DFT-LDA predicts that Zn4RhIrCa2 (space group Amm2) has a N(E) within ~0.4 eV of EF of 0.410 states/eV per atom.
DFT (PBEsol) gives a neutral vacant phosphorus site (Va_P) (next to 2 Al and 2 In) in AlIn2P3 (space group C2221) (24-atom supercell, referenced to the pure elements) an E_form of 3.07 eV.
GW (G0W0 from r²SCAN) predicts that ordered Si0.5Sn0.5 (space group P4322) has a computed direct band gap of 0.467 eV.
DFT (r2SCAN) predicts that a CdMg2S2Se(100) slab (space group Cmc21) (6.2 Å thick) has an ionisation energy of 6.32 eV.
PET-OMat-S (machine-learned potential) gives Cs2MgCdSb2 (space group P-4m2) an elastic stiffness constant C44 of 8.61 GPa, a ν_VRH of 0.224, a longitudinal acoustic velocity (polycrystalline average) of 2.568 km/s, a transverse acoustic velocity vT in polycrystalline form of 1.532 km/s and a Debye temperature from elastic constants of 150.4 K.
GAM gives the (010) surface of RbCl2F (space group Cm) (6.9 Å film) (remark: doubtful: it includes the strain energy of another functional's geometry) a γ_surf of 0.14 J/m^2.
DFT (PBEsol) gives a neptunium tribromide(0001) slab (space group P63/m) (4.4 Å thick) a γ_surf of 0.11 J/m^2.
GAM gives MoScO2 (space group R-3m) (remark: doubtful: it includes the strain energy of another functional's geometry) a formation energy of -1.60 eV per atom.
DFT (r2SCAN) gives V2HgZnO7 (space group C2) (remark: doubtful: two programs disagree under PBEsol) a reflectance (589 nm) of 18.41 % and an extinction coefficient at 193 nm of 1.523.
rVV10 predicts that MnTe2S6 (space group C2/m) has a formation energy of -0.23 eV per atom.
DFT (PBEsol) predicts that Al3ScTe6 (space group R3) has a Debye temperature from elastic constants of 217.2 K.
HLE16 predicts that Fe substituting for Ge (site 1 of 2) in GeS2 (space group Fdd2) (1 in 12) has a computed energy separation between the highest filled and lowest empty states of 0.801 eV.
PET-OMAD-S (machine-learned potential) predicts that Sn4CdTe5 (space group I4/m) has an average volume per atom of 30.1 Å³/atom.
rMS-RPBEl gives a neutral vacant selenium site (Va_Se) (next to 3 Hf) in a sheet of TaHf2Se6 (27-atom supercell) (remark: doubtful) a N(E) within ~0.4 eV of EF of 0.374 states/eV per atom.
SevenNet-0 (machine-learned potential) predicts that InPt2Ba (space group R-3m) has a softest optical mode frequency at q = 0 (negative if unstable) of 52.42 1/cm.
WC predicts that BeNaP (space group P4/nmm) (remark: doubtful: it includes the strain energy of another functional's geometry) has a formation energy of -0.47 eV per atom.
DFT-LDA predicts that La6BiSe5 (space group C2/m) has a N(E) within ~0.4 eV of EF of 0.489 states/eV per atom.
DFT (PBEsol) predicts that Mo3V8 (space group C2/m) has a softest optical mode frequency at q = 0 (negative if unstable) of 166.8 1/cm.
HSE03 predicts that stannite CFTS (remark: not the ground state) has a net magnetic moment μ of 0.50 Bohr magnetons per atom.
hybrid DFT (HSE06) predicts that a neutral magnesium antisite on the rhodium site (Mg_Rh) (next to 4 In and 4 Mg) in InRh3Mg2 (space group Cmmm) (54-atom supercell) has a N(E) within ~0.4 eV of EF of 0.285 states/eV per atom.
DFT (PBEsol) predicts that ordered In0.1Ga0.5Al0.4P0.6Sb0.4 (space group C2) has a formation energy of -0.25 eV per atom.
hybrid DFT (HSE06) predicts that a MoTi4(100) slab (space group I4/m) (3.6 Å thick) has a computed energy band gap of 0.00 eV.
SOGGA predicts that Ta substituting for Zr (site 3 of 3) in Hf3Zr5N8 (space group R-3m) (1 in 10) (remark: doubtful: it includes the strain energy of another functional's geometry) has a substitutional energy of 1.75 eV.
hybrid DFT (HSE06) predicts that a gallium(III) sulfide(010) slab (space group Cm) (7.3 Å thick) (remark: doubtful: it includes the strain energy of another functional's geometry) has a γ_surf of 0.29 J/m^2.